LaCoAl (Pbcm), (100) surface, 11.1 Å film; vdW-DF3-opt1; electron work function: 2.5 eV
Cu8Sb, (110) film, about 11 Å thick, with Au for the outermost Cu; HSE06; electron work function: 5.3 eV
Ta5Mo4Ni (P4/mmm), (110)-oriented surface, 6.8 Å thick; PBEsol; electron work function: 4.8 eV
ScInAl (P-6m2), (11-20)-oriented surface, 11.6 Å thick; N12-SX; electron work function: 4.1 eV
Nb5IrRh4 (P4/mmm), (101)-oriented surface, 11.2 Å thick; r2SCAN+D3(BJ); electron work function: 4.1 eV
thorium nitride, (001) surface slab, approx. thickness 13 Å, Zr instead of the outermost Th; PBEsol+SOC; electron work function: 2.9 eV
LaGa4Al (Cmcm), (110)-oriented surface, 12.9 Å thick; SG4; electron work function: 3.2 eV
Rh6CoPt2, (100) film, about 11 Å thick (on the ordered crystal's own axes), with Ru for the outermost Rh; HSE06 (remark: doubtful); electron work function: 4.3 eV
RuRh2Pd (R-3m), (11-20)-oriented surface, 9.4 Å thick; PBEsol; electron work function: 4.7 eV
LaIrAl2 (R3m), (11-20)-oriented surface, 4.4 Å thick; r²SCAN; electron work function: 2.9 eV
Pd8Cu2In (C2/m), (100)-oriented surface, 13.2 Å thick; rev-vdW-DF2; electron work function: 5.0 eV
Zr3N2 (R3m), (11-20)-oriented surface, 4.8 Å thick; PBEsol; electron work function: 3.3 eV
Ba5Ca (P-62m), (10-10)-oriented surface, 6.4 Å thick; r2SCAN+SOC (remark: doubtful: the cells may differ in a second way, such as a distortion that only some of them made, so their differences needn't come from the stated change); electron work function: 2.4 eV
Mg5Zn (P-6m2), (11-20)-oriented surface, 9.4 Å thick; r2SCAN+D3(BJ); electron work function: 3.5 eV
MgRh3In2 (P-3m1), (10-10)-oriented surface, 3.9 Å thick; PBEsol; electron work function: 4.6 eV
chromium monoboride (Cmcm), (100)-oriented surface, 5.8 Å thick; PBEsol; electron work function: 4.7 eV; vs measured: CrB (Cmcm): work function = 3 eV (thermionic emission)
Ir3Co, (100) surface slab, ca. 8 Å thick; PBEsol; electron work function: 5.4 eV
IrSbAs, (001) surface slab, slab thickness of about 9 Å, surface indexed in the ordered cell; mBEEF; electron work function: 4.9 eV
β-MoB (Cmcm), (100) surface, 9.4 Å film; r²SCAN; electron work function: 4.4 eV
Hf4InC2Sb (P-6m2), (11-20) surface, 6.7 Å film; r2SCAN+SOC; electron work function: 3.7 eV
Rh2In5 (C2/m), (001) surface, 14.3 Å film; r²SCAN; electron work function: 4.1 eV
Nb3AsP2 (Fdd2), (010) surface, 10.7 Å film; r²SCAN; electron work function: 3.9 eV
Lu5Ir2 (C2/c), (110) surface, 11.6 Å film; r2SCAN+SOC; electron work function: 3.2 eV
MnPdS2 (R-3m), (11-20)-oriented surface, 6.2 Å thick; vdW-DF2; electron work function: 5.0 eV
Y5Ag (P4/mmm), (110)-oriented surface, 10.0 Å thick; r2SCAN+rVV10; electron work function: 2.9 eV
Ti5ZnSb2 (I4/mcm), (101)-oriented surface, 4.6 Å thick; HSE06; electron work function: 3.9 eV
MoGeSi (P4/nmm), (100) surface, 8.5 Å film; r²SCAN; electron work function: 4.8 eV
Mg2Pd3Zn4 (C2/m), (010)-oriented surface, 7.8 Å thick; PBEsol; electron work function: 4.1 eV
MoFe2Al (Fm-3m), (110)-oriented surface, 6.1 Å thick; r²SCAN (remark: not the ground state; doubtful); electron work function: 4.6 eV
Mg4La2AuAg (Amm2), (110)-oriented surface, 6.0 Å thick; HSE06; electron work function: 3.5 eV
MgY3Pd2CuAl2 (Amm2), (110)-oriented surface, 5.7 Å thick; HSEsol; electron work function: 3.3 eV
Au2Ag7 (P-62m), (10-10)-oriented surface, 20.6 Å thick; HSE06 (remark: doubtful); electron work function: 4.4 eV